Simulation summary

Calculations on FePdPt₄ in #123 with DFT-r2SCAN yield an elastic constant C11 of 398 GPa, an elastic constant C12 of 131 GPa, an elastic constant C13 of 188 GPa, an elastic constant C33 of 312 GPa, an elastic constant C44 of 81.9 GPa and an elastic constant C66 of 36.9 GPa.
With DFT-r2SCAN, we obtain for BaPt₂Ga₂ in #129 (remark: elastically unstable) an elastic constant C11 of 130 GPa, an elastic constant C12 of 64.5 GPa, an elastic constant C13 of 79.2 GPa, an elastic constant C33 of 113 GPa, an elastic constant C44 of 34.3 GPa and an elastic constant C66 of -1.2 GPa.
Calculations on TiNb₂Sb in #40 with DFT-r2SCAN yield an elastic constant C44 of 73.2 GPa, an elastic constant C55 of 30.8 GPa and an elastic constant C66 of 39.4 GPa.
With DFT-r2SCAN, we obtain for K₃Tb(PO₄)₂ in #11 an elastic constant C46 of 0.3 GPa.
With r²SCAN+rVV10, we obtain for MnNbS4 in P2/m an elastic constant C11 of 117 GPa, an elastic constant C12 of 14.9 GPa, an elastic constant C13 of 11.5 GPa, an elastic constant C22 of 118 GPa, an elastic constant C23 of 11.3 GPa and an elastic constant C33 of 41.3 GPa.
Calculations on Ru(TeO₃)₂ in #14 with DFT-r2SCAN yield an elastic constant C44 of 36.6 GPa, an elastic constant C55 of 17.5 GPa, an elastic constant C66 of 13.6 GPa, an elastic constant C15 of 5.7 GPa, an elastic constant C25 of -0.6 GPa and an elastic constant C35 of 9.4 GPa.
With DFT-r2SCAN, we obtain for Na₄InSbO₆ in #5 an elastic constant C11 of 205 GPa, an elastic constant C12 of 66.6 GPa, an elastic constant C13 of 32.7 GPa, an elastic constant C22 of 208 GPa, an elastic constant C23 of 29.3 GPa and an elastic constant C33 of 154 GPa.
Calculations on La₅Ru in #12 with DFT-r2SCAN yield an elastic constant C46 of -5.5 GPa.
Calculations on Cr₂Pt₈P in #123 with DFT-r2SCAN yield an elastic constant C11 of 326 GPa, an elastic constant C12 of 206 GPa, an elastic constant C13 of 178 GPa, an elastic constant C33 of 333 GPa, an elastic constant C44 of 74.4 GPa and an elastic constant C66 of 128 GPa.
Calculations on LiCu(SO4)F in C2/c with DFT-r2SCAN yield an elastic constant C11 of 134 GPa, an elastic constant C12 of 53.6 GPa, an elastic constant C13 of 27.1 GPa, an elastic constant C22 of 228 GPa, an elastic constant C23 of 29.9 GPa and an elastic constant C33 of 65.5 GPa.
Calculations on NaPbB5O9 in P21/c with DFT-r2SCAN yield an elastic constant C46 of 3.6 GPa.
With DFT-r2SCAN, we obtain for CaB₅O₇F₃ in #36 an elastic constant C44 of 23.0 GPa, an elastic constant C55 of 94.8 GPa and an elastic constant C66 of 17.0 GPa.
With DFT-r2SCAN, we obtain for Sr₂Au₃Sn in #25 an elastic constant C44 of 15.9 GPa, an elastic constant C55 of 25.5 GPa and an elastic constant C66 of 22.1 GPa.
With DFT-r2SCAN, we obtain for TiNb₅Sb₂ in #115 an elastic constant C11 of 283 GPa, an elastic constant C12 of 114 GPa, an elastic constant C13 of 116 GPa, an elastic constant C33 of 283 GPa, an elastic constant C44 of 57.7 GPa and an elastic constant C66 of 51.4 GPa.
Calculations on VWP₄ in #8 with DFT-r2SCAN yield an elastic constant C46 of 23.5 GPa.
Calculations on Sr₃LaSe₄ in #65 with r²SCAN+rVV10 yield an elastic constant C44 of 22.7 GPa, an elastic constant C55 of 58.3 GPa and an elastic constant C66 of 22.9 GPa.
With DFT-r2SCAN, we obtain for Y₂Cu₃Zn in #8 an elastic constant C46 of 10.3 GPa.
With DFT-r2SCAN, we obtain for LaPtAu₂ in #15 (remark: elastically unstable) an elastic constant C44 of -17.9 GPa, an elastic constant C55 of 46.2 GPa, an elastic constant C66 of 32.0 GPa, an elastic constant C15 of -2.7 GPa, an elastic constant C25 of 13.4 GPa and an elastic constant C35 of 11.2 GPa.
With DFT-r2SCAN, we obtain for Li₂In₂SiS₆ in #9 an elastic constant C46 of -1.3 GPa.
Calculations on AgZn2F6 in C2/m with DFT-r2SCAN (remark: elastically unstable) yield an elastic constant C44 of -4.9 GPa, an elastic constant C55 of 43.8 GPa, an elastic constant C66 of 9.7 GPa, an elastic constant C15 of 16.6 GPa, an elastic constant C25 of -7.7 GPa and an elastic constant C35 of 7.5 GPa.
Calculations on ilmenite CdTiO₃ with DFT-r2SCAN yield an elastic constant C15 of 13.3 GPa.
Calculations on CsMn₄O₈ in #12 with r²SCAN+U yield an elastic constant C11 of 199 GPa, an elastic constant C12 of 44.4 GPa, an elastic constant C13 of 9.2 GPa, an elastic constant C22 of 228 GPa, an elastic constant C23 of 9.5 GPa and an elastic constant C33 of 51.8 GPa.
With r²SCAN+U, we obtain for V9O17 in P-1 an elastic constant C44 of 88.9 GPa, an elastic constant C55 of 112 GPa, an elastic constant C66 of 120 GPa, an elastic constant C14 of -17.1 GPa, an elastic constant C15 of 24.1 GPa and an elastic constant C16 of 19.9 GPa.
Calculations on MnPd₁₀ in #12 with DFT-r2SCAN yield an elastic constant C46 of -0.3 GPa.